{"formula": "Rh2Sb", "sg": "Pnma", "case": "(100)-oriented surface, 8.5 Å film", "xc": "r2SCAN meta-GGA", "mean distance to the nearest neighbour [Å]": 2.595, "distance between the film's outermost nuclei [Å]": 7.593, "shortest distance between two atoms [Å]": 2.561}
{"formula": "CoNi2Pt2", "sg": "R3m", "case": "(11-20)-oriented surface, 7.9 Å film", "xc": "DFT (PBEsol)", "mean distance to the nearest neighbour [Å]": 2.420, "distance between the film's outermost nuclei [Å]": 6.738, "shortest distance between two atoms [Å]": 2.322}
{"formula": "AlPtRuTi", "sg": "P4mm", "case": "(110)-oriented surface, 8.9 Å film", "xc": "r2SCAN meta-GGA", "mean distance to the nearest neighbour [Å]": 2.548, "distance between the film's outermost nuclei [Å]": 6.800, "shortest distance between two atoms [Å]": 2.421}
{"formula": "CaGaIr2Y", "sg": "Imm2", "case": "(010)-oriented surface, 8.6 Å film", "xc": "r2SCAN meta-GGA", "mean distance to the nearest neighbour [Å]": 2.620, "distance between the film's outermost nuclei [Å]": 7.954, "shortest distance between two atoms [Å]": 2.412}
{"formula": "Al11Cu", "sg": "C2/m", "case": "(100)-oriented surface, 7.2 Å film", "xc": "r2SCAN meta-GGA", "mean distance to the nearest neighbour [Å]": 2.675, "distance between the film's outermost nuclei [Å]": 4.848, "shortest distance between two atoms [Å]": 2.600}
{"formula": "AuPt2", "sg": "I4/mmm", "case": "(110)-oriented surface, 4.0 Å film", "xc": "r2SCAN meta-GGA", "mean distance to the nearest neighbour [Å]": 2.736, "distance between the film's outermost nuclei [Å]": 2.136, "shortest distance between two atoms [Å]": 2.668}
{"formula": "CoCu", "sg": "R-3m", "case": "(11-20)-oriented surface, 6.2 Å film", "xc": "r2SCAN meta-GGA", "mean distance to the nearest neighbour [Å]": 2.381, "distance between the film's outermost nuclei [Å]": 4.904, "shortest distance between two atoms [Å]": 2.326}
{"formula": "AuLiP2", "sg": "C2/m", "case": "(010)-oriented surface, 8.0 Å film", "xc": "r2SCAN meta-GGA", "mean distance to the nearest neighbour [Å]": 2.271, "distance between the film's outermost nuclei [Å]": 7.386, "shortest distance between two atoms [Å]": 2.134}